Simulation summary

We ran r2SCAN+SOC on the (100) surface plane of tantalum tungsten silicide (Ta2WSi2) (No. 127) (film 13.1 angstroms in thickness) and found that its DOS within ~0.2 eV of E_F is 0.398 states/eV per atom.
We ran DFT (r2SCAN) on a neutral Mg monovacancy (next to 1 Hf, 5 Mg and 8 Ni) in Mg-Hf-Ni compound Mg3HfNi4 (No. 123) (relative to the pure elements, supercell of 32 atoms) and found that its defect formation enthalpy ΔH_f is 2.3 eV.
We ran SevenNet-0 (machine-learned potential) on PtAgHg3Cu3 (Pmmm) and found that its incompressibility is 106 GPa.
We ran optB88-vdW on Ba replacing K in K2Ag2GeS4 (No. 70) (sublattice concentration 1/8) and found that its computed largest E_g near the Fermi energy is 1.084 eV and its computed ε(lowest unoccupied) − ε(highest occupied) is 0.000 eV.